Computed values

Formula; Space group; Case; Functional; Remark; Formation energy per atom [eV per atom]; measured
CdZnCe; #189; -; DFT-r2SCAN; doubtful: it includes the strain energy of another functional's geometry; -0.3; -
SnSTe; #6; ordered Pm structure with 43% unlike-atom pairs; MACE-MPA-0 (machine-learned potential); doubtful: it includes the strain energy of another functional's geometry; -0.2; -
Au4InSb3; Cmmm; -; DFT-r2SCAN; -; -0.1; -
GdOCl; P4/nmm; -; DFT-r2SCAN; -; -3.4; formation enthalpy = -983.7 kJ/mol (tetragonal, 298 K)
AgMo3; #223; -; PET-OMAD-S (machine-learned potential); -; 0.4; -
ZrAuPO5; #15; -; DFT-PBEsol; -; -2.2; -
Sn2HfSSe5; P3m1; -; r2SCAN+rVV10; -; -0.9; -
Ni5Zn; #191; -; DFT (LDA); doubtful: it includes the strain energy of another functional's geometry; 0.2; -
CuRuFeAl; F-43m; -; DFT-PBEsol; -; -0.1; -
Cr8Ru; I4/mmm; -; MACE-MPA-0 (machine-learned potential); -; 0.1; -
NbCu3; Fm-3m; -; PET-OMAD-S (machine-learned potential); -; 0.1; -
SnCo4U; #216; -; MACE-MPA-0 (machine-learned potential); -; -0.1; -
Mg4Ca3BaSb4H4; #107; -; DFT-PBEsol; -; -0.7; -
Co2InAsP; #42; -; DFT-r2SCAN; doubtful: it includes the strain energy of another functional's geometry; 0.0; -
FeCr3Nb2; #166; -; MACE-MPA-0 (machine-learned potential); -; -0.1; -
Cu2BeI4; #121; -; MS0; -; -0.4; -
Mg2HgS2Te; Imm2; -; DFT-PBEsol; -; -0.9; -
Sc2TaCo; Imm2; -; DFT (LDA); -; -0.1; -
C12H8AuN5O3; #5; -; r2SCAN+D3(BJ)-ATM; -; 0.0; -
IrLaH6; #166; -; DFT-r2SCAN; -; -0.6; -
SnCuNi2; #59; -; DFT-PBEsol; -; -0.2; -
GaAl3P3As; P3m1; -; DFT-PBEsol; -; -0.5; -
Ti2TaNbO8; #21; -; LAK; doubtful: it includes the strain energy of another functional's geometry; -3.1; -
YSc5N6; #123; -; DFT-r2SCAN; -; -2.1; -